We ran DFT-LDA on As3SeS2Cl3 in P1 (P1 order with 53% unlike pairs) and found that its mean electron mass is 0.43 electron masses. When LuSeCl in Pmmn is calculated with r²SCAN+D3(BJ) (remark: doubtful), the mean electron mass is 1.44 electron masses. When BaS in Pm-3m is calculated with DFT (PBEsol), the mean electron mass is 0.34 electron masses. We ran r²SCAN-L on C6H16I2N2Pd in C2/c (at 3 GPa) and found that its mean electron mass is 1.09 electron masses. When LaTaO4 in Pbca (-1.2% biaxial strain in the (001) plane) is calculated with DFT (PBEsol), the mean electron mass is 0.51 electron masses. We ran HSE03 on BiF3 in P63/mmc and found that its mean electron mass is 1.83 electron masses. We ran r²SCAN+D3(BJ) on C10H6F6N2O2 in P-1 (at 4 GPa) and found that its mean electron mass is 1.76 electron masses. We ran DFT (PBEsol) on CaInBr3 in R3m and found that its mean electron mass is 0.61 electron masses.